{"compound": "amorphous HfO2 on amorphous InGaZn4O7", "system": "Ga atom (bonded to 3 O at 1.81 to 1.84 Å and 1 N at 1.91 Å; bonded to the added N; 4.9 Å into the amorphous InGaZn4O7 from the interface) at N on O's site with added H (charge 0; 6.8 Å into the amorphous InGaZn4O7 from the interface) in a stack", "method": "HSE06 ΔSCF", "remark": "atoms' shifts narrowly missed their lab check; one small model of the interface", "ΔEB(Ga 2p) relative to the same atom in the defect-free system [eV]": -0.12}
{"compound": "α-cristobalite SiO₂(101) slab with single (Q3) silanols at a coverage of 4.9 nm⁻²", "system": "C atom (in a molecule with no bond to the surface; bonded to 2 H, N and C; one of 2 alike) of intact adsorbed ethylenediamine, areal coverage of 0.61 per square nanometer", "method": "PBEsol ΔSCF on r2SCAN+rVV10 geometries", "remark": "not checked against measurements", "core-level C 1s binding-energy shift (relative to C bonded to 2 H, N and C in gaseous ethylenediamine) [eV]": 0.51}
{"compound": "second transition state in the aqueous cleavage of the Si-As bond of SiF3-AsH2 (a cluster model of arsenic-doped silicon) by F⁻", "system": "3 further explicit waters, etchant at 1 mol/L, associative path; at this point: Si-O forms", "method": "ωB97M-V/SMD//B3LYP-D4", "WBI(Si–As_leaving)": 0.84, "IAO partial charge of the central Si [e]": 1.76, "intrinsic atomic orbital (IAO) charge of the departing arsenic [e]": -0.19, "Wiberg bond index of the forming Si–O bond": 0.09}
{"compound": "H interstitial near the Si₃N₄–Si(111) interface", "system": "position 0.8 Å into a-Si₃N₄ from interface 2, 1 N nearest neighbours at charge +1, 1 Si nearest neighbours at charge -1, EF at the top of the Si valence band, chemical potential set by H₂ molecules", "method": "HSE06", "remark": "one site in one model; not checked against measurements", "defect formation energy in charge state +1 [eV]": -0.12, "defect formation energy in charge state -1 [eV]": 1.30}
{"compound": "interstitial C near the interface of SiO2 on the polar faces of 4H-SiC (model 3)", "system": "4.8 Å into the amorphous SiO2 from interface 1, the Si face, (0001), of 4H-SiC against SiO2, bonded to 1 O + 1 Si at charge +2, bonded to 1 O + 2 Si at charge -2, Fermi level at the VBM of 4H-SiC, against graphite", "method": "HISS", "remark": "one site in one model; includes a wider rearrangement of the stack; the defect moves or rebonds away from this site; not checked against measurements", "defect formation energy in charge state 0 [eV]": 4.37}
{"compound": "decomposition of surface-bound CH₃CH₂I to surface-bound CH₃CHI and H on Ru(0001) with 9.8 coadsorbed CO per nm²", "system": "1.02 nm² of surface per periodic cell", "method": "rev-vdW-DF2", "remark": "further bonds break past the saddle", "r(C···H) of the scissile bond in the transition structure [Å]": 1.63, "absolute value of the transition-state imaginary frequency, frozen slab [cm⁻¹]": 828, "net Bader charge of the adsorbate at the transition state [e]": 0.29, "zero-point energy correction to the forward activation energy [eV]": -0.16}
{"compound": "tetragonal SrTiO₃", "system": "Ru on the Ti site (Ru(Ti)), charge +1, spin 3/2, about C1 symmetry, nucleus: O with 1 Ru at 1.91 Å, 1 Ti at 2.07 Å and 2 Sr at 2.66 to 2.74 Å, 1.91 Å from the atom with the most spin", "method": "r2SCAN on HSE06 geometries", "remark": "some of the distortion may be the host's own", "oxygen-17 quadrupole coupling constant (QCC) [MHz]": -4.17, "Voronoi spin population of the atom [electrons]": 0.178}
{"compound": "wurtzite AlN", "space_group": "P6₃mc", "system": "vacancy-vacancy pair (Va(Al)–Va(N)), μ_tot(q = +3) = 1 μB, μ_tot(q = +2) = 0 μB, q = +2 in a metastable atomic configuration", "method": "HSE06 + one-dimensional multiphonon theory", "remark": "the spin is unsure; may be a broken-symmetry spin state; the carrier changes its orbital on the way; the repulsion is overstated; such values missed their lab check badly, and real capture can be far faster", "hole capture cross section by direct multiphonon emission at 300 K for the defect in charge state +2 [cm²]": 2.1e-21, "hole capture cross section by direct multiphonon emission at 150 K for the defect in charge state +2 [cm²]": 4e-23, "hole capture cross section by direct multiphonon emission at 450 K for the defect in charge state +2 [cm²]": 1.4e-20, "nonradiative hole capture coefficient at 300 K, direct multiphonon emission, for a centre initially in charge state +2 [cm³/s]": 1.9e-14, "thermal activation energy of σp near 300 K, hole capture by the defect in charge state +2 [eV]": 0.13}
{"compound": "diamond cubic Si", "system": "Ag-H pair (Ag(Si)–Hᵢ), most stable geometry for each charge state", "method": "HSE06", "lowest principal value of the defect elastic dipole, q = -1, Fermi energy at the valence-band maximum (expansion positive) [eV]": 0.4, "intermediate principal value of the force dipole tensor (elastic dipole, positive for dilation of the crystal) in the -1 charge state, EF at the valence band top [eV]": 5.9, "P1 in the -1 charge state for EF = Ev (elastic dipole principal values ordered P1 ≥ P2 ≥ P3, positive for dilatation of the crystal) [eV]": 10.9}
{"compound": "fluorinated monoclinic HfO2(001), with 7.6 bridging F per nm², then modified (added HF: 0.9 per nm²)", "system": "recoil ejection of HfF from the surface, outward normal recoil of the entire HfF group, E = 14.12 eV (4 Hf-O + 2 Hf-F bonds to the substrate, Hf depth 1.74 Å from the topmost atom), 1.06 nm² lateral cell, 0 K, 1 trajectory, ejected fragment = kicked atoms + ligands carried along − any that split off", "method": "r2SCAN molecular dynamics", "remark": "may be off, as the trajectory didn't conserve energy well", "sphere-projected magnetic moment of the leaving fragment at 155.8 fs [μ_B]": 0.00, "sphere-projected magnetic moment of the leaving fragment at 193.3 fs [μ_B]": 0.00, "sphere-projected magnetic moment of the leaving fragment at 226.3 fs [μ_B]": 0.00, "sphere-projected magnetic moment of the leaving fragment at 259.3 fs [μ_B]": 0.00, "sphere-projected magnetic moment of the leaving fragment at 295.3 fs [μ_B]": 0.00, "sphere-projected magnetic moment of the leaving fragment at 337.29 fs [μ_B]": 0.00}
{"compound": "interstitial hydrogen near the interface of a HfO₂/SiO₂ stack on Si₀.₅Ge₀.₅(001) strained to the Si lattice", "system": "0.6 Å into the amorphous SiO2 from interface 1, the upper (001) face of Si0.5Ge0.5 against SiO2, bonded to 1 Ge + 1 Si at charge +1, bonded to 1 Si at charge -1, Fermi level at the VBM of Si0.5Ge0.5, against H2 molecules", "method": "r2SCAN", "remark": "one site in one model; its depth differs with its charge; not checked against measurements", "defect formation energy in charge state +1 [eV]": 1.08}
{"compound": "reaction WOF4* + Si* → WOF3* + SiF* on Si-terminated tetragonal WSi2(112) precovered with 12.9 O per nm²", "system": "1.24 nm² of surface per periodic cell", "method": "r2SCAN+rVV10//rev-vdW-DF2", "remark": "the same calculation in rev-vdW-DF2 missed its lab check on clean surfaces' barriers; the surface itself rearranges; the layer rearranges into a higher form than its reference, and a lower one may exist; the barrier may be too high, as the path starts above the reactants' lowest state; may include a further rebuilding of the surface", "ETS − E(separately adsorbed products) [eV]": 3.77}